tetragonal Ti₄NbCo₃ (P4/mmm, no. 123); PET-OMat-S (machine-learned potential); elastic constant C44: 61.17 GPa; Poisson's ratio (Hill average): 0.359; longitudinal speed of sound in a polycrystal: 5.629 km/s; transverse speed of sound in a polycrystal: 2.642 km/s; elastic Debye temperature: 364.7 K
rhombohedral AcKSe₂ (R3̄m, no. 166), ε_biax = -3% in the (0001) plane, all other strains zero; DFT (r2SCAN); static permittivity: 10
orthorhombic Na₃HF₂ (Immm, no. 71), +1.6% strain applied along the [001] axis; SevenNet-0 (machine-learned potential); energy relative to the unstrained cell: 0.587 meV/atom; uniaxial stress, positive in tension: 0.874 GPa
tetragonal MnAg₂ (P4/nmm, no. 129); SevenNet-l3i5 (machine-learned potential) (remark: not the ground state); elastic constant C44: 40.52 GPa; Poisson's ratio (Hill average): 0.330; longitudinal speed of sound in a polycrystal: 3.691 km/s; transverse speed of sound in a polycrystal: 1.860 km/s; elastic Debye temperature: 239.2 K
hexagonal Ta₄GaZnC₂ (P6̄m2, no. 187); r2SCAN+D3(BJ)-ATM+SOC; volume: 14 Å³ per atom
tetragonal LaAs₂O₄Br (P4/mmm, no. 123); MACE-MPA-0 (machine-learned potential); lowest optical phonon at the zone centre (negative if imaginary): -263.3 cm⁻¹
rhombohedral ordered In₀.₈Al₀.₂N (R3m, no. 160); HISS; calculated smallest direct gap: 1.769 eV
orthorhombic HfGe₂TiO₈ (Cmm2, no. 35); hybrid DFT (HSE06); calculated band gap: 3.6 eV